Computed values

r2SCAN meta-GGA predicts that a (01-1)-oriented Al23B50 surface (P-1) has a surface energy of 1.80 J/m2.

r2SCAN+rVV10 gives Tb4Se5 (I4/m) a formation energy of -2.17 eV/atom.

r2SCAN, with HSE06's ε∞ predicts that ZrVO4 (P2/c) has a highest vibration at Γ, with the longitudinal shift of 849 cm⁻¹ and a largest principal refractive index of 2.45.

phonons at Γ and the response to a field (r2SCAN) gives MgZnS2 (P-4m2) a static permittivity, as AMSET was given it of 7.4 and a polar phonon's effective energy of 46 meV.